Computed values

[MACE-MPA-0 (machine-learned potential)] GaOY3 (Pm-3m): G_H = 44.43 GPa, Hill-averaged Young's modulus = 112.5 GPa, C11 = 150.2 GPa, C12 = 45.31 GPa, C44 = 39.76 GPa, Poisson's ratio (Voigt–Reuss–Hill average) = 0.266
[PET-MAD-S 1.6 (machine-learned potential)] Ge2MoTi2 (C2/m) (remark: doubtful: the cell is unstable against strain in DFT): G_H = 44.44 GPa, Hill-averaged Young's modulus = 119.8 GPa, Poisson's ratio (Voigt–Reuss–Hill average) = 0.348, aggregate compressional wave velocity V_P = 5.207 km s⁻¹, polycrystalline transverse sound velocity = 2.512 km s⁻¹, Debye temperature from elastic wave velocities = 334.4 K
[PET-MAD-S 1.6 (machine-learned potential)] C2Nb3P (P6_3/mmc): G_H = 129.7 GPa, Hill-averaged Young's modulus = 325.2 GPa, C11 = 356.7 GPa, C12 = 137.7 GPa, C13 = 152.8 GPa, C33 = 381.6 GPa
[PET-MAD-S 1.6 (machine-learned potential)] B2SeSnV4 (P-6m2): G_H = 105.3 GPa, Hill-averaged Young's modulus = 254.2 GPa, C11 = 280.2 GPa, C12 = 74.25 GPa, C13 = 91.42 GPa, C33 = 226.9 GPa
[PET-OMAD-S (machine-learned potential)] calcium zirconium trioxide (R3c): G_H = 71.66 GPa, Hill-averaged Young's modulus = 184.8 GPa, C11 = 273.5 GPa, C12 = 122.0 GPa, C13 = 95.74 GPa, C33 = 181.0 GPa; vs lab value: CaZrO3 (Pnma): Young's modulus = 180 GPa (ceramic)
[PET-OMat-S (machine-learned potential)] HfMoN4Zr2 (P3m1): G_H = 112.5 GPa, Hill-averaged Young's modulus = 293.1 GPa, C11 = 411.1 GPa, C12 = 154.7 GPa, C13 = 171.8 GPa, C33 = 410.0 GPa
[GGA-PBEsol] C4CrSiTi2 (P3m1): G_H = 60.21 GPa, Hill-averaged Young's modulus = 163.0 GPa, C11 = 298.3 GPa, C12 = 145.3 GPa, C13 = 143.0 GPa, C33 = 229.9 GPa
[PET-MAD-S 1.6 (machine-learned potential)] AlCuZn (Ama2) (remark: doubtful: it relaxed to a cell whose proportions differ from the given one's by over 8%): G_H = 39.37 GPa, Hill-averaged Young's modulus = 104.7 GPa, Poisson's ratio (Voigt–Reuss–Hill average) = 0.329, aggregate compressional wave velocity V_P = 4.896 km s⁻¹, polycrystalline transverse sound velocity = 2.471 km s⁻¹, Debye temperature from elastic wave velocities = 347.4 K